| Formula | Case | Method | Remark | E_vac − E_F [eV] |
|---|---|---|---|---|
| As (arsenic) | atomically thin sheet, isotropic in-plane strain of -1% | DFT (PBEsol) | doubtful | 3.93 |
| C | sheet | DFT (PBE) | - | 4.25 |
| MnFeTe₂ (manganese iron telluride) | atomically thin sheet, uniaxial strain of +1% in the sheet plane, transverse to the shortest primitive vector | DFT (PBEsol) | - | 4.39 |
| HfZrSn2Se8 | sheet, +3% biaxial strain in its plane | DFT (LDA) | - | 6.19 |
| SnSeTe | sheet | DFT (PBE) | doubtful | 5.34 |
| HfZrSn₂Te₈ (hafnium zirconium tin telluride) | atomically thin sheet | DFT (PBEsol) | - | 5.00 |
| NiTe (nickel monotelluride) | atomically thin sheet, isotropic in-plane strain of +1.2% | DFT (PBE) | - | 4.43 |
| PbHfNP | atomically thin sheet, isotropic in-plane strain of -1.5% | DFT (LDA) | doubtful | 5.15 |
| WTe₂ (tungsten(IV) telluride) | atomically thin sheet, isotropic in-plane strain of +0.75% | DFT (PBEsol) | - | 4.49 |
| NbSe₂ (niobium(IV) selenide) | atomically thin sheet, isotropic in-plane strain of +2.4% | DFT (PBE) | - | 5.62 |
| FeI₂ (iron diiodide) | atomically thin sheet | DFT (LDA) | - | 5.19 |
| TaSnS₃Se | atomically thin sheet, isotropic in-plane strain of +2% | DFT (PBEsol) | doubtful | 5.43 |